formula & symmetry & method & result \\
\hline
Na4LiCoF8 & Cmmm & r²SCAN+U & electron DOS effective mass 25 mₑ; effective density of states for electrons at room temperature 3.1e+21 cm^-3; ΔE to next CB (same spin) 0.12 eV; hole DOS effective mass 20 mₑ; N$_V$ (300 K) 2.3e+21 cm^-3; valence-band separation E$_{v1}$ − E$_{v2}$ within the VBM spin channel 0.02 eV \\
monoclinic wolframite-type cupric tungstate & - & r2SCAN & m$_e$* 3.40 mₑ \\
OsMgO$_4$ & Cmmm & r2SCAN & VB1–VB2 splitting 1.72 eV \\
SnMn$_2$Na$_2$S$_6$ & C2/m & r2SCAN & valence-band separation E$_{v1}$ − E$_{v2}$ within the VBM spin channel 0.00 eV \\
Mg8Pt2Ga & C2/m & r2SCAN & Pt 5d PDOS per atom integrated over occupied states 9.5; Pt 5d-band center vs. E$_F$ (occupied states) -3.46 eV; Ga 4s PDOS per atom integrated over occupied states 1.7; Ga 4s-band center vs. E$_F$ (occupied states) -6.32 eV; Ga 4p PDOS per atom integrated over occupied states 3.9; Ga 4p-band center vs. E$_F$ (occupied states) -2.31 eV \\
Pu$_2$InLiCl$_8$ & P2/m & r²SCAN+rVV10 shifted to the HSE06 gap & theoretical absorption onset relative to the band gap 0.05 eV; direct optical absorption onset E$_{onset}$ at 10 μm⁻¹ 4.97 eV; absorption coefficient at 589 nm from direct transitions 0.00 per μm; ideal solar conversion efficiency of a 0.5 micron thick PV cell without phonon-assisted absorption 7.9 % \\
YbLiCs$_2$I$_6$ & Fm$\bar{3}$m & r²SCAN+rVV10 & magnetization 0.026 T; spin polarization at the Fermi level -60 % \\
Ga$_2$Pt$_8$Nb & C2/m & r2SCAN & ⟨V$_{Bader}$⟩(Nb) 11.6 Å³; ⟨V$_{Bader}$⟩(Pt) 17.1 Å³; ⟨V$_{Bader}$⟩(Ga) 10.2 Å³ \\